First-principles data

r²SCAN gives interstitial Pd in α-TeO2 (space group P41212) a minimum Pd–O interatomic distance in charge state +4 of 1.94 angstrom, a minimum Pd–O interatomic distance in charge state +3 of 1.96 angstrom, a minimum Pd–O interatomic distance in charge state +2 of 1.98 angstrom, a minimum Pd–O interatomic distance in charge state +1 of 2.06 angstrom and a minimum Pd–O interatomic distance in charge state 0 of 2.00 angstrom. r²SCAN predicts that a Pd_i center in ceria (CeO2) has a minimum Pd–O interatomic distance in charge state +2 of 2.06 angstrom, a minimum Pd–O interatomic distance in charge state +1 of 2.21 angstrom and a minimum Pd–O interatomic distance in charge state -1 of 2.36 angstrom.